First-principles data

FePtNi2 in #139, neutral Pt-on-Ni antisite (site 2 of 2), 48-atom cell, from the pure elements
functional: PBEsol
formation enthalpy: 0.04 eV